Calculated properties

[PBEsol on rescaled r2SCAN geometries] Mo2C (Pbcn), interstitial S, most stable site, S taken from S2 gas (remark: not checked against measurements; the lowest interstitial has a host atom off its site, which may take a high barrier to reach; in the undisturbed crystal it would dissolve less, bind to vacancies more strongly and perhaps move faster): solution energy (without zero-point energy) = 1.99 eV, solution energy (with zero-point energy from r2SCAN) = 2.04 eV
[r2SCAN+rVV10//rev-vdW-DF2] elementary step RuO4(ads) → RuO3(ads) + O(ads) on CsCl-structured RuSi(110) terminated by both Ru and Si, at N(CH3)2 precoverage of 4.1 nm⁻², lateral cell area: 0.97 nm² (remark: the same calculation in rev-vdW-DF2 missed its lab check on clean surfaces' barriers; the surface itself rearranges; the layer rearranges into a higher form than its reference, and a lower one may exist; an adsorbed state may be short-lived; only an estimate, as no saddle converged): activation barrier from the adsorbed reactant = 0.89 eV
[r2SCAN molecular dynamics] moly disulfide (MoS2), S PKA, 2H polytype, 3-fold Mo-coordinated, 150-atom supercell at 0 K, r2SCAN+rVV10 lattice constants, recoil along [-1 0.04 0.96 0.42], 4° from the nearest bond direction, impact parameter 0.2 Å to the Mo atom 2.4 Å ahead, single trajectory at a 24.8 eV recoil: potential energy over the perfect crystal's (at 39.93 fs) = 9.30 eV, potential energy over the perfect crystal's (at 58.81 fs) = 15.54 eV, potential energy over the perfect crystal's (at 87.36 fs) = 17.63 eV, potential energy over the perfect crystal's (at 132.12 fs) = 17.58 eV, potential energy over the perfect crystal's (at 196.41 fs) = 16.34 eV, potential energy over the perfect crystal's (at 298.23 fs) = 11.79 eV
[r2SCAN] HfSiO4 (I41/amd), Cd on Hf's site: distance from the Cd atom to its nearest neighbour, O (charge 0) = 2.15 Å, displacement of the Cd atom from the lattice site (charge 0) = 0.23 Å, distance from the Cd atom to its nearest neighbour, O (charge -1) = 2.20 Å, displacement of the Cd atom from the lattice site (charge -1) = 0.05 Å, distance from the Cd atom to its nearest neighbour, O (charge -2) = 2.22 Å, displacement of the Cd atom from the lattice site (charge -2) = 0.00 Å
[r2SCAN] amorphous In-Ga-O with In:Ga = 1:5, O atom (bonded to 1 In and 3 Ga; 3.75 Å from the defect) at an O vacancy holding one H (charge +1; as H on metal; the missing O was bonded to 1 In and 2 Ga; nearest metals Ga at 2.0 Å, In at 2.1 Å, Ga at 3.0 Å, Ga at 3.1 Å and Ga at 3.6 Å) (remark: not checked against measurements; a learned potential made the glass; without the cell's charged background, about 0.2 eV higher per unit of positive charge; with the core hole its sign may differ): initial-state O 1s binding-energy shift (relative to its element's mean in the defect-free film) = -0.19 eV, initial-state O 1s binding-energy shift (relative to the same atom without the defect) = -0.01 eV
[r2SCAN+rVV10] TiI4 adsorbed on bare monoclinic HfO2(-111), coverage 0.76 per nm², intact (remark: at best metastable, as a reacted form is lower in r2SCAN+rVV10): deformation energy of the surface = 2.05 eV, deformation energy of the adsorbate = 2.43 eV, interaction energy of the deformed adsorbate and surface = -7.71 eV, nonlocal dispersion term of the adsorption energy = -0.82 eV, zero-point energy change on adsorption = 0.02 eV, highest harmonic wavenumber of the adsorbate = 799 cm-1
[r2SCAN] amorphous In-Ga-Zn oxide (In:Ga:Zn = 1:3:6), O atom (bonded to 4 Zn; 3.53 Å from the defect) at interstitial H (charge -1; as a hydroxyl; nearest metals Zn at 2.5 Å, Zn at 2.6 Å, In at 2.7 Å, In at 2.8 Å and In at 3.1 Å) (remark: such values missed their lab check; a learned potential made the glass; metals trap two of the electrons, and in HSE06 such forms are almost never as stable as charge +1): quadrupole coupling C_Q of ¹⁷O = -3.24 MHz, field-gradient asymmetry η = 0.56
[transition-state theory on r2SCAN+rVV10] Hf2Si2O5N2 in the amorphous state, reaction Si-O + HCl → Si-Cl + H-O of one molecule with one Si-O bond, at one 1.6 Å bond picked for a low transition state and for a low product, with the attacked Si bonded to 3 O and 1 N, and the leaving O to 1 Si and 1 Hf at an angle of 137° to the bond (remark: not checked against measurements; a learned potential made the glass; may be several orders of magnitude too high; the search is unsure in glasses with a metal; includes the molecule's move from another atom, where it may react more easily; the attacked bond doesn't fully break; a higher saddle may lie on the way; no tunnelling or back reaction): log10 of the rate constant in s⁻¹ (once the molecule is beside the bond, 25 °C) = 6.4